DFT results

According to DFT (PBEsol), a substitutional As impurity at the P site (As_P) (site 2 of 7) in TaNbMo5P7 (space group P3m1) (1 of 21 replaced) has a substitutional energy of 0.92 eV. At the r2SCAN meta-GGA level, a (010)-oriented Cs2GeSeTe surface (space group P21/m) (thickness t = 8.8 Å) (remark: doubtful: it includes the strain energy of another functional's geometry) shows an E_surf of 0.12 J/m². At the rev-vdW-DF2 level, a substitutional Sn impurity at the Mg site (Sn_Mg) in Sr2MgZn (space group R3m) (1 of 7 replaced) (remark: doubtful: it includes the strain energy of another functional's geometry) shows a substitutional energy of -1.04 eV. At the BEEF-vdW level, a (101)-oriented NbNi surface (space group P4/mmm) (thickness t = 13.2 Å) shows a work function φ of 4.78 eV. At the r2SCAN meta-GGA level, a neutral Al vacancy in SrZn2AlSi (space group I4mm) (25-atom cell) shows an average outward displacement of the defect's nearest neighbors of -0.014 Å and a largest atomic shift in the host crystal of 0.092 Å. At the r2SCAN meta-GGA level, In substituting for Bi (11-fold site) in a sheet of CuBi (1 in 16) shows a D(E) averaged from about 0.4 eV below to about 0.4 eV above EF of 0.315 states/eV per atom. According to HSE06 hybrid DFT, a (10-10)-oriented Zr3Ir2RhGa3 surface (space group P-62m) (thickness t = 12.4 Å) has a work function φ of 4.16 eV. At the rev-vdW-DF2 level, ScSbS3 (space group C2/m) shows an electron band mass of 0.66 mₑ.